| Compound | Space group | Functional | Remark | Result |
|---|---|---|---|---|
| Ag3AsSe4 | I-42m | r2SCAN+SOC | The undoped crystal's own electrons and holes change the coefficient by 10 μV/K or more up to 10¹⁹ per cm³ at 300 K, up to 10²⁰ at 600 K and up to 10²⁰ at 900 K, and the second set's often at heavier doping and lower temperature too. Those values, of which some even have their sign reversed, hang on the gap, and on giving electrons and holes the same relaxation time. r2SCAN usually makes a gap too narrow. HSE06 gives these bands a gap of 0.56 eV | a-axis Seebeck coefficient α_a (undoped, T = 300 K) -68 μV/K; a-axis Seebeck coefficient α_a (undoped, T = 600 K) -61 μV/K; a-axis Seebeck coefficient α_a (undoped, T = 900 K) -62 μV/K; intrinsic S_cc(300 K) -55 μV/K; intrinsic S_cc(600 K) -45 μV/K; intrinsic S_cc(900 K) -9 μV/K |
| Cu3O2F2 | P21/c | r2SCAN and HSE06 | - | ω_LO,max 671 cm-1 |